First-principles data

V_Ga close to the interface of Al2O3 on the Ga-terminated (001) face of GaAs (9.0 Å into the GaAs from interface 2, the lower cation-terminated (001) face of GaAs against Al2O3, at a site bonded to 4 As) was studied in HISS (remark: one site in one model; shallow levels aren't counted; the defect moves or rebonds away from this site), where its q(E_F = E_VBM), GaAs equals 1 e and its charge state with the lowest formation energy for E_F at the CBM of GaAs equals -3 e.